We ran r2SCAN+rVV10 on the (110) surface of TiVAl2 in P4/mmm (5.8 Å film) (remark: doubtful) and found that its DOS near E_F (about ±0.2 eV) is 0.472 states/eV per atom, its spin polarization ratio near the Fermi energy is -31.52 % and its maximum local spin moment is 1.916 μ_B.
When Fe2PtAu in P4/mmm is calculated with PBEsol, the DOS near E_F (about ±0.2 eV) is 0.728 states/eV per atom, the mean magnitude of the group velocity on the Fermi surface is 3.932 10⁵ m/s, the spin polarization ratio near the Fermi energy is -54.29 % and the maximum local spin moment is 2.846 μ_B.